DFT results

compound  system  functional  remark  base-10 logarithm of the reaction probability per incident gas molecule at 300 °C, if not blocked by the layer
the reaction CH3OH* → CH3O* + H* on Mo(110) precovered with 2.7 CH2CHCH2 per nm²  1.12 nm² cell  harmonic transition-state theory on RPBE//rev-vdW-DF2  any barrier to entering the layer is left out  -6.0
the reaction Ru(acac)3* → Ru(acac)2* + acac* on Ru(0001) precovered with 1.3 acac per nm²  1.59 nm² cell, acac: acetylacetonate  harmonic transition-state theory on rev-vdW-DF2  this method missed its lab check on clean surfaces' barriers; the barrier may be too high, as the path starts above the reactants' lowest state; any barrier to entering the layer is left out; DFT didn't follow the whole path; may be too fast, as any rise to the separated fragments isn't counted  0.0
the reaction CH3CHCH2* → CH2CHCH2* + H* on Rh(111) precovered with 9.9 CO per nm²  1.01 nm² cell  harmonic transition-state theory on optB88-vdW//rev-vdW-DF2  the same calculation in rev-vdW-DF2 missed its lab check on clean surfaces' barriers; any barrier to entering the layer is left out  -6.2